Relaxed structures from a DFT study of the aqueous cleavage of the Si-F bond of Si(OH)3-F by water; 1 further explicit water

They can include metastable forms and fragments. Learned potentials proposed many of the starting structures.

The reactants' complex (1 F, 7 H, 5 O and 1 Si atoms, singlet), relaxed in B3LYP-D4 in a continuum of water:
14
pbc="F F F"
O -1.056 -1.407 -0.01
Si -0.405 -0.946 1.395
O 0.891 0.012 1.248
O -0.069 -2.227 2.341
F -1.526 -0.167 2.257
O -0.943 0.303 -2.044
O 0.959 1.856 -0.741
H -1.029 -0.797 -0.803
H 0.936 0.702 0.537
H 0.57 -2.887 2.032
H -0.588 -0.085 -2.858
H -0.244 0.919 -1.723
H 1.829 1.978 -1.154
H 0.676 2.747 -0.477

The products' complex (1 F, 7 H, 5 O and 1 Si atoms, singlet), relaxed in B3LYP-D4 in a continuum of water:
14
pbc="F F F"
O 1.027 0.245 -0.499
Si 0.316 -1.245 -0.488
O -0.42 -1.565 -1.911
O -0.667 -1.267 0.804
F -1.84 1.021 1.731
O 1.391 -2.467 -0.385
O -0.053 2.37 0.832
H 1.611 0.481 -1.238
H -1.112 -0.966 -2.229
H -1.137 -0.465 1.119
H 0.419 1.695 0.284
H 1.948 -2.533 0.404
H -1.118 1.649 1.364
H -0.365 3.048 0.21

An intermediate (1 F, 7 H, 5 O and 1 Si atoms, singlet), relaxed in B3LYP-D4 in a continuum of water:
14
pbc="F F F"
O -0.186 -0.829 -1.542
Si -0.982 -0.482 -0.127
O -0.239 -0.851 1.316
O -2.281 0.555 -0.115
F -1.932 -1.89 -0.157
O 2.648 0.757 -0.01
O 0.069 1.125 -0.145
H -0.42 -1.688 -1.922
H -0.525 -1.693 1.7
H -3.14 0.11 -0.069
H 3.165 1.538 -0.264
H 2.935 0.551 0.895
H 1.072 1.007 -0.079
H -0.183 1.788 0.519
